The (010) surface of Zr2Ta3Si4 (zirconium tantalum silicide) (space group #14) (film 13.6 angstroms in thickness) was studied in r2SCAN+SOC, where its electron work function equals 3.61 eV.
Within PBEsol+DMFT, FePd2Se2 (iron palladium selenide) (space group #72) is found to have a largest long-lived d-shell local moment in the paramagnetic state of 0.599 Bohr magnetons, a maximum instantaneous local moment of a d shell of 1.885 Bohr magnetons and a m*/m_band of 1.649.
Within HSE06 hybrid DFT, an atomically thin sheet of SnMoSe3Te (space group #6) (2-layer-thick film) (remark: doubtful) is found to have an electron work function of 5.64 eV.
Within MS-PBEl, neutral Ru on the Rh site in YRuRh2C (yttrium ruthenium rhodium carbide) (space group #123) (30-atom simulation cell, with respect to the elemental phases) (remark: doubtful: it includes the strain energy of another functional's geometry) is found to have an E_form of 0.38 eV.